Compound, Symmetry, Case, Method, Result
Fe2B, No. 12, -, PBEsol+DMFT, largest lasting magnetic moment of any d shell in the paramagnetic regime 1.234 μ_B; max. d-shell μ_inst 2.080 μ_B; quasiparticle mass renormalization 3.131
B2NP, No. 115, -, PET-OMat-S (machine-learned potential), lowest Γ-point phonon frequency excluding acoustic modes (imaginary reported as negative) 402.5 cm-1; directionally averaged lattice thermal conductivity κ_L at 300 K 94.49 W/mK; lattice thermal conductivity κ_⊥ (normal to c) at 300 K 98.90 W/mK; lattice thermal conductivity in the c direction at 300 K 85.69 W/mK; directionally averaged lattice thermal conductivity at 300 K without isotope scattering 99.54 W/mK
HfTaVC2, No. 5, -, HISS+SOC, cell volume per atom 13 A^3/atom
SrBiAsO6, No. 149, +1.2% (0001) biaxial strain, HSE, calculated direct band gap 3.268 eV; ΔE vs. the undeformed cell 3.804 meV/atom; average in-plane stress (tensile positive) 3.555 GPa
B5N3PAs, No. 44, +3% (100) biaxial strain, mBEEF, ΔE vs. the undeformed cell 26.97 meV/atom; average in-plane stress (tensile positive) 17.05 GPa
IrGa2, No. 71, -, LDA, E_form -0.4 eV atom⁻¹
PoGa2S4, I4/m, -, LDA, bulk modulus K 26 GPa
Zr6Al2P, No. 189, -, GGA-PBEsol, E_form -0.6 eV atom⁻¹
MgRuPtAl, No. 216, -, RPA@r²SCAN, E_form -0.7 eV atom⁻¹
Ba2ZrPdO6, No. 225, -, DD-RSH-CAM, calculated E_gap 3.6 eV
CaTlSbI4Br2, No. 5, -, GGA-PBEsol, cell volume per atom 41 A^3/atom
YInCO, P63mc, -, TPSSh, calculated direct band gap 1.642 eV